Within LAK, a (11-20)-oriented surface of trigonal ordered AlAs0.25Sb0.75 (P3m1) (10.6 Å slab) is found to have an EA of 3.63 eV.
The (10-10) surface of CsVMo2O8 (P-3m1) (9.8 Å film) was studied in HSE, where its EA equals 3.53 eV.
The (110) surface of Sr3PbTe4 (P4/mmm) (9.8 Å film) was studied in HSE, where its EA equals 2.90 eV.
Within r²SCAN, a (100)-oriented surface of orthorhombic ScIn3AlN5 (Imm2) (5.1 Å slab) (remark: doubtful: the cell's symmetry or starting geometry may have kept it from a lower structure) is found to have an EA of 4.40 eV.
Within r²SCAN, the (10-10) surface of GaAl2P3 (P31m) (5.8 Å film) is found to have an EA of 4.42 eV.
A (100)-oriented surface of eta-UO3 (13.0 Å slab) was studied in r2SCAN+rVV10, where its EA equals 5.15 eV.
Within r²SCAN, a thin film exposing the (10-10) face of Na3Ba3As2Bi (ca. 7 Å thick, in the ordered crystal's own setting, outermost Ba sites occupied by Sr) is found to have an EA of 2.28 eV.
Within HISS+SOC, a (100)-oriented surface of orthorhombic IrBiS (Pca2_1) (9.2 Å slab) is found to have an EA of 4.29 eV.
Within TASK, a freestanding sheet of monoclinic CaCdI4 (C2/m) (2 monolayers) is found to have an EA of 3.38 eV.
A (110)-oriented surface of cubic Ca2NH (Fd-3m) (8.8 Å slab) was studied in r2SCAN+D3(BJ), where its EA equals 1.21 eV.
Within LDA, the (0001) surface of SiGe (P-6m2) (12.9 Å film, hydrogen-capped) is found to have an EA of 3.84 eV.
A (11-20)-oriented surface of rhombohedral IrF3 (R-3c) (12.4 Å slab) was studied in GGA-PBEsol, where its EA equals 6.46 eV.